Q: What does MS2 give for tetragonal Al2VZn [No. 119] (remark: doubtful: it includes the strain energy of another functional's geometry)?
A: The formation energy is -0.19 eV/atom.

Task: estimate the PET-OMAD-S (machine-learned potential) result for orthorhombic AuBaCu2Pt2 [No. 66].
Answer: formation energy -0.29 eV/atom

Task: estimate the RPA@r2SCAN result for rhombohedral PtV4 [No. 166].
Answer: formation energy -0.32 eV/atom

Task: estimate the r2SCAN result for cubic CoGaMnTi [No. 216] (remark: doubtful: it includes the strain energy of another functional's geometry).
Answer: formation energy -0.27 eV/atom

Q: What does r2SCAN give for monoclinic BaS6Sr [No. 5] (periodic 1/1 multilayer)?
A: The formation energy is -1.25 eV/atom.

Task: estimate the PBEsol result for tetragonal AuHf3 [No. 123].
Answer: formation energy -0.32 eV/atom

Q: What does HSE06 give for monoclinic Al2GaHfTiW [No. 8] (periodic 1/1 multilayer)?
A: The formation energy is -0.34 eV/atom.

Q: What does r2SCAN give for SrNiRuGe2 [I-4m2]?
A: The formation energy is -0.55 eV/atom.